Calculated properties

At the LAK on r2SCAN geometries level, an In atom (bonded to 6 O at 2.09 to 2.36 Å) in a-In–Ga–Zn–O with cation ratio In:Ga:Zn = 1:2:1 (defect-free, melt-quenched sample 5) (remark: such values missed their lab check, which had only other elements; a learned potential made the glass) shows a nuclear quadrupole interaction constant C_Q(¹¹⁵In) of 237 MHz. According to optB88-vdW//rev-vdW-DF2, the step cyclo[C(CH3)(SiH3)CHCHCHCH]* → (C5H4CH3)* + SiH3* on Si-terminated ZrSi2(021) (axes c < a < b) (remark: not checked against measurements) has a ΔE of reaction with adsorbates at infinite separation of -1.15 eV.